Formula; Space group; System; Functional; Remark; Result
tetragonal Cs2GeF2Cl4; I4/mmm, No. 139; -; DFT (r2SCAN); -; volume per atom 28.2 A^3/atom
stannite-type Cu2CdSnS4; -; -; hybrid DFT (HSE06); -; computed energy gap between occupied and unoccupied states 1.110 eV
Sc7Co2S2; Imm2; (010) surface, 20.3 Å film; hybrid DFT (HSE06); -; computed energy band gap 0.00 eV
orthorhombic Hf2ZrPd4Si4; Immm, No. 71; -; MS1; doubtful: it includes the strain energy of another functional's geometry; formation energy -0.88 eV atom⁻¹
monoclinic YBiO3; C2/c, No. 15; Zr substituting for Bi, 1-in-8 replacement; DFT (r2SCAN); -; energy of substitution -4.41 eV
orthorhombic Zr2AuB2; Cmmm, No. 65; -; optB88-vdW; -; computed energy band gap 0.00 eV
tetragonal MgY3Ag4; P4/mmm, No. 123; Sr substituting for Y (site 3 of 3), 1-in-12 replacement; SevenNet-0 (machine-learned potential); -; energy of substitution 0.28 eV
Nb2Fe3Si; P63/mmc; Mo substituting for Fe, 1 in 18; DFT (PBEsol); doubtful; "DOS near E_F (about ±0.4 eV) 1.008 states/eV per atom; DOS spin polarization near E_F -4.81 %; net spin magnetisation per cell 0.808 μB; highest spin moment of any atom 1.609 μB"
antifluorite Mg2Si; -; W substituting for Mg, 1-in-32 replacement; DFT (PBEsol); doubtful; energy of substitution 2.76 eV
orthorhombic SrGa2Se2Te2; Cccm, No. 66; Cl substituting for Se, 1-in-8 replacement; DFT (r2SCAN); -; "a-axis length 6.620 Å; b 11.25 Å; c-axis length 11.50 Å; average bond length at the dopant site (2 nearest neighbors) 2.893 Å; relative change in volume per atom -0.459 %"
CsLiHgTe2; I-4m2; Au substituting for Hg, 1 in 5; DFT (PBEsol); -; energy of substitution 0.81 eV
hexagonal Ta2NbV3N6; P-6, No. 174; neutral missing vanadium atom (3-fold site), 36-atom cell, chemical potentials of the pure elements; PET-MAD-S 1.6 (machine-learned potential); -; formation enthalpy 4.26 eV
cubic TiRuRhZn(110) surface; F-43m, No. 216; 10.6 Å thick; DFT (r2SCAN); -; WF 4.55 eV
monoclinic Zr5NbC5; C2/m, No. 12; -; DFT (PBEsol); -; formation energy -0.83 eV atom⁻¹
orthorhombic Sr3Cu2O5(010) surface; Immm, No. 71; 7.8 Å thick; hybrid DFT (HSE06); -; computed min. direct gap 0.886 eV
CsClF2; C2/m; Br substituting for Cl, 1 in 8; DFT (PBEsol); -; energy of substitution -0.39 eV
rhombohedral LaYPS; R3m, No. 160; Cl substituting for S, 1-in-7 replacement; DFT (r2SCAN); -; DOS near E_F (about ±0.4 eV) 0.359 states/eV per atom
beta-MgMoO4; -; Ga substituting for Mg (site 1 of 2), 1-in-8 replacement; optB86b-vdW; doubtful: it includes the strain energy of another functional's geometry; energy of substitution 4.10 eV
tetragonal BaRuP; P4/nmm, No. 129; -; DFT (r2SCAN); -; DOS near E_F (about ±0.2 eV) 0.571 states/eV per atom
tetragonal Au5CuBi4; I4, No. 79; -; HISS; -; DOS near E_F (about ±0.2 eV) 0.376 states/eV per atom
orthorhombic SrNi2ZnF8(010) surface; Cmmm, No. 65; 10.5 Å thick; WC; -; net magnetic moment μ 0.33 Bohr magnetons per atom
monoclinic LaI2; Cm, No. 8; -; optB88-vdW; -; DOS near E_F (about ±0.4 eV) 0.842 states/eV per atom
Bi4Se2S; R-3m; neutral B interstitial, 28-atom cell; vdW-DF2; -; DOS near E_F (about ±0.4 eV) 0.287 states/eV per atom
In3AlP3As; Pmm2; neutral As vacancy, 32-atom cell; r2SCAN+D4; -; "net spin magnetisation per cell 0.969 μB; highest spin moment of any atom 0.061 μB"